compound; case; method; remark; result
oxygen vacancy in Pt(111)/a-HfO2/Pt(111) stack; distance to the outermost electrode plane 3.7 Å, interface 2, in am-HfO2, coordination 4 Hf, sheet density 9.9×10¹³ cm⁻²; r2SCAN; "one site in one model; includes another atom's leaving its site"; "defect-to-electrode electron transfer (Bader charge analysis) 0.75; nearest Hf-Hf distance spanning the vacancy 3.83 Å"
interstitial-type H defect in an electrode/dielectric/electrode stack of W(110) and amorphous HfO2; 1.6 Å from the terminating plane of the electrode at interface 1, density per area 8.8×10¹³ cm⁻²; r2SCAN; one site in one model; "defect-to-electrode electron transfer (Bader charge analysis) -0.38; length of the shortest bond formed by the H atom, with W 1.78 Å; Q_Bader(H) -0.47 e"
interstitial H in a stack of orthorhombic Hf0.5Zr0.5O2 between TiN(111) electrodes with 5.6 more O per nm²; 2.2 Å from the terminating plane of the electrode at interface 2, density per area 6.3×10¹³ cm⁻²; PBEsol; one site in one model; "defect-to-electrode electron transfer (Bader charge analysis) -0.34; Q_Bader(H) -0.47 e"
Si on Al's site in a stack of amorphous Al2O3 between TiN(001) electrodes with 5.2 more O per nm²; N = 8.6×10¹³ cm⁻², 2.2 Å from the electrode's outermost plane at interface 1, site with 1 N and 5 O bonds; LAK; one site in one model; "defect-to-electrode electron transfer (Bader charge analysis) 0.36; Q_Bader(Si) 3.31 e"
an O vacancy in a stack of monoclinic HfO2(010) between Mo(110) electrodes with 5.6 more O per nm²; 1.9 Å from the electrode's outer plane at interface 1, at a site bonded to 2 Hf + 1 Mo, 9.4×10¹³ per cm²; LAK; one site in one model; defect-to-electrode electron transfer (Bader charge analysis) 0.84
F on O's site in a stack of monoclinic HfO2(010) between TiN(001) electrodes with 3.7 more O per nm²; 2.0 Å from the electrode's outer plane at interface 1, at a site bonded to 2 Hf + 1 Ti, 9.4×10¹³ per cm²; LAK; one site in one model; "defect-to-electrode electron transfer (Bader charge analysis) 0.43; Q_Bader(F) -0.84 e"
interstitial O in a stack of monoclinic HfO2(001) between Ti3AlC(001) electrodes; 1.9 Å from the electrode's outer plane at interface 1, 7.5×10¹³ per cm²; PBEsol; one site in one model; "defect-to-electrode electron transfer (Bader charge analysis) -0.81; Q_Bader(O) -1.49 e"
Si substituting for Al in amorphous Al2O3 sandwiched between Ru(0001) electrodes; N = 10.5×10¹³ cm⁻², 2.4 Å from the electrode's outermost plane at interface 1, site with 3 O and 2 Ru bonds; LAK; one site in one model; "defect-to-electrode electron transfer (Bader charge analysis) -0.27; Q_Bader(Si) 2.10 e"